With ωB97X-D3(BJ), we obtain for the first-order saddle point on the gas-phase potential energy surface for SiCl(CH$_{3}$)$_{3}$ + SiH(OSiH$_{3}$)$_{3}$ → SiH(CH$_{3}$)$_{3}$ + SiCl(OSiH$_{3}$)$_{3}$ (singlet path; second reactant: a molecular model of a hydride; surface modeled: silica) a Si-Cl distance (breaking bond) of 2.68 Å, a Si-Cl Mayer bond order (breaking bond) of 0.35, a Si-H distance (breaking bond) of 1.55 Å, a Si-H Mayer bond order (breaking bond) of 0.53, a Si-H distance (forming bond) of 1.64 Å and a Si-H Mayer bond order (forming bond) of 0.40. Calculations on the aqueous oxidation of the Si-Si bond of Si(OH)-Si at a corner of a ten-atom cage cut from silicon and capped with H, as on a (111) face (a cluster model of silicon) by H2O2 (3 additional explicit water molecules, 1 M etchant, stepwise oxidation) with ωB97M-V/SMD//B3LYP-D4 (remark: this method missed its lab check) yield an electronic energy of the reactant complex relative to the separated reactants of -38.3 kJ/mol, an electronic energy of the first transition state relative to the separated reactants (Si-O forms and H transfer) of 24.6 kJ/mol, an electronic energy of the first intermediate relative to the separated reactants (adduct) of 22.3 kJ/mol, an electronic energy of the second transition state relative to the separated reactants (H transfer) of 37.6 kJ/mol, an electronic energy of the second intermediate relative to the separated reactants (adduct) of 19.4 kJ/mol and an electronic energy of the third transition state relative to the separated reactants (Si-O forms, Si-Si breaks, O-O breaks and 2 H transfers) of 33.1 kJ/mol.